First-principles data

| Crystal | Symmetry | Functional | Result |
|---|---|---|---|
| orthorhombic Rb2AgBrF3 | Amm2 | r2SCAN | magnetization M 0.00 Bohr magnetons per atom |
| TaCoPd | C2/m | r2SCAN | bulk resistivity times mean free path along the axis where the product is largest 32.9 ×10⁻¹⁶ Ω m² |